1. diamond cubic silicon [Fd-3m, no. 227], Os in an interstitial position, charge -1, spin 1/2, about D2d symmetry, nucleus: Si with 4 Si at 2.30 to 2.39 Å and 1 Os at 2.46 Å, 2.46 Å from the atom with the most spin, mean of 4 alike: r²SCAN on HSE06 geometries site spin magnetisation (Voronoi-cell integration) 0.082 electrons